DFT results

When an N atom (in C6H20N3Sn, which has no bond to the surface; bonded to H, 2 C and Sn; donating an H bond to O; one of 2 alike) of reacted Sn(NMe2)4 (split into C6H20N3Sn (with H2 from the slab, with no bond to the surface) and C2H7N (with H from the slab, with no bond to the surface)) on fully oxygen-covered TiN(111), with the O adatoms extending the N sublattice and a third of them carrying H (areal coverage of 1.08 per square nanometer) is calculated with r²SCAN ΔSCF on r²SCAN+rVV10 geometries (remark: its lab check passed, but had no case like this; an idealized termination; other products may be lower), the initial-state contribution to the N 1s core-level shift relative to the substrate peak is 0.92 eV.